At the HSE06-D3(BJ)//r2SCAN+rVV10 level, the reaction Al* + 3 F* + Hacac(g) → Al vacancy + AlF2(acac)(g) + HF(g) at a top Al atom (originally bonded to 2 O and 2 F) on non-crystalline Al$_{2}$O$_{3}$ with 7.2 F atoms per square nanometre (1.11 nm² surface cell) (remark: r2SCAN+rVV10 missed its lab check on which materials etch; one patch of a glass that a learned potential made; the surface is metastable, as it has a lower form) shows an overall reaction energy per removed atom of 2.02 eV. According to r2SCAN+rVV10, the reaction Hf* + 4 F* + 2 CH3OH(g) → Hf vacancy + HfF2(OCH3)2(g) + 2 HF(g) at a top Hf atom (originally bonded to already come out onto the surface, 6.3 Å from its site, and has 6 F) on fluorinated ($\bar{1}$11) surface of monoclinic HfO$_{2}$ with 18.3 F atoms per nm² (on a reconstructed surface, cell area 1.31 nm²) (remark: this method missed its lab check on which materials etch; the surface has many rebuilt forms, and lower ones may exist; the surface is metastable, as it has a lower form) has an overall reaction energy per removed atom of 3.66 eV.